Simulation summary

- InVSe₂ in P-6m2, #187, shear strain of +1.5% between the [0001] and [1-100] directions: HSE06 computed E_gap 0.0 eV
- HfRuAl₂ in F-43m, #216, constrained to the TiRuAl₂ lattice: GGA-PBEsol computed E_gap 0.3 eV
- BeZn3SeTe3 in Pmm2: HSE06 computed E_gap 2.2 eV
- Sr₂Mn₂OTe₂F₂ in I4/mmm, #139, uniaxial ε_[110] = -1.5%, ε_⊥ = 0: r²SCAN computed E_gap 1.1 eV
- Co₃Si in P6₃/mmc, #194, +2.4% axial strain in the [0001] direction: rVV10 computed E_gap 0.0 eV [experiment: unstrained Co3Si (phase not stated): band gap 0 eV (metallic, no gap)]
- AuCu₃Hg₄ in P4/mmm, #123: HSE06 computed E_gap 0.0 eV
- ordered Mg₀.₂₅Cd₀.₅Hg₀.₂₅S₀.₂₅Se₀.₇₅ in Pm, #6: B3PW91 computed E_gap 1.7 eV
- Mg₂AuCu in Fm-3m, #225: r²SCAN computed E_gap 0.0 eV
- bcc tantalum: GW (G0W0 from PBEsol) computed E_gap 0.0 eV [experiment: band gap 0 eV (a metal, no gap)]
- ordered Ga₂Te₀.₅Se₂.₅ in P1, #1: HSE06 computed E_gap 1.6 eV
- ordered HgS₀.₂₅Te₀.₇₅ in Cm, #8, constrained to the Cd₄STe₃ lattice: GGA-PBEsol computed E_gap 0.0 eV
- ordered In₀.₂₅Al₀.₇₅Sb₀.₅As₀.₅ in Cm, #8, +1.6% (010) biaxial strain, out-of-plane dimension fixed: HSE06 computed E_gap 0.5 eV
- SnPbScI₇ in Cm, #8: rev-vdW-DF2 computed E_gap 1.5 eV
- CaScGa in P63/mmc: HSE06 computed E_gap 0.0 eV
- fergusonite lutetium niobate in C2/c, #15: r2SCAN+D3(BJ)-ATM computed E_gap 4.1 eV
- ordered AgAlS₀.₅Te₀.₅Se in C2, #5, under biaxial strain of -0.5% in the (001) plane: r²SCAN computed E_gap 1.9 eV